Simulation summary

## bare (-111) surface of monoclinic HfO2, surface Hf atom (bonded to 6 O, and to O of the adsorbate; 1.3 Å below the adsorbate-free surface's top heavy atom; one of 2 alike) beside intact adsorbed hexafluoroacetylacetone (enol), coverage = 0.76/nm2
r²SCAN ΔSCF on r²SCAN+rVV10 geometries results
remark: its lab check passed, but had no case like this; its calibration, in a metal, may not carry over; at best metastable, as a reacted form is lower; less sure for a transition metal in a compound
Hf 4f7/2 binding energy (referenced to the vacuum level of the adsorbate-free surface, calibrated to one measured line): 21.51 eV

## α-cristobalite SiO2(101) with 4.9 Q³ silanols/nm², Hf atom (in C7H20HfN3; bonded to 3 N, and to 2 O of the surface) of the adsorbed product of the step O-Hf(NEtMe)3* + MeNH2 → O-Hf(NHMe)(NEtMe)2* + HNEtMe (earlier: Hf(NEtMe)4 binds at O-H and loses NEtMe as HNEtMe), coverage = 0.61/nm2
r²SCAN ΔSCF on r²SCAN+rVV10 geometries results
remark: its lab check passed, but had no case like this; its calibration, in a metal, may not carry over; the product may have lower forms; less sure for a transition metal in a compound
Hf 4f7/2 binding energy (referenced to the vacuum level of the adsorbate-free surface, calibrated to one measured line): 20.98 eV